Computed values

InAl3N4 (space group Pm), +1.5% equibiaxial strain in (001) by PBE => orientationally averaged effective hole mass (harmonic average) 0.695 m_0, strain-induced change in total energy 5.391 meV/atom, mean biaxial stress (tension positive) 4.905 GPa
Ta3NbO10 (space group Pmm2), under uniaxial strain of +4.5% in the [001] direction by PBE => orientationally averaged effective hole mass (harmonic average) 1.936 m_0, strain-induced change in total energy 18.44 meV/atom, σ (uniaxial, tension positive) 9.246 GPa
SnGe3Se4 (space group Cc) by r2SCAN+rVV10 => orientationally averaged effective hole mass (harmonic average) 0.494 m_0
HgZn2Te3 (space group P6_3mc) by r2SCAN => orientationally averaged effective hole mass (harmonic average) 0.180 m_0, shear modulus (VRH average) 19.75 GPa, polycrystalline Young's modulus (Hill) 51.76 GPa, stiffness matrix element C11 71.42 GPa, stiffness matrix element C12 33.84 GPa